DFT results

DFT (r2SCAN) predicts that an O atom (bonded to 1 In and 2 Zn at 1.87 to 2.15 Å) in a-InGaZnO (In:Ga:Zn = 5:1:3) (sample 2, generated by quenching, no defect introduced) (remark: such values missed their lab check; a learned potential made the glass) has a ¹⁷O NMR quadrupolar coupling parameter C_Q of 2.62 MHz and an electric-field-gradient (EFG) asymmetry η of 0.46.
LAK on r2SCAN geometries gives an O atom (bonded to 2 In and 1 Ga; 2.77 Å from the defect) at an O vacancy holding one H (charge +1; as H on metal; the missing O was bonded to 3 In and 1 Ga; nearest metals In at 2.2 Å, In at 2.3 Å, Zn at 2.8 Å, In at 2.8 Å and Ga at 3.3 Å) in amorphous In-Ga-Zn oxide (In:Ga:Zn = 4:1:1) (remark: such values missed their lab check; a learned potential made the glass) a ¹⁷O NMR quadrupolar coupling parameter C_Q of 4.66 MHz.
RPBE//rev-vdW-DF2 gives the reaction OSiO* → SiO* + O* on Al-terminated Al3Ti(110) (remark: the surface itself rearranges) an activation energy (E_a) relative to the adsorbed reactant state of 0.37 eV.
r2SCAN on r2SCAN+rVV10 geometries gives a C atom (in C5HF6O2, which has no bond to the surface; bonded to H and 2 C) of reacted hexafluoroacetylacetone (enol) (split into C5HF6O2 (with no bond to the surface) and H (on N)) on a-Si3N4 with 4.3 NH2/nm² and 4.3 NH/nm² (θ = 0.86 nm⁻²) (remark: one small patch, and a learned potential made the glass; the surface is metastable, as it has a lower form; other products may be lower) a ground-state partial charge on C from Bader analysis of 0.01 e, a Bader charge of C with the core hole (hole charge included) of -1.22 e and an adsorbate's uptake of Bader electrons in response to core ionisation (overstates the charge transfer) of 0.09.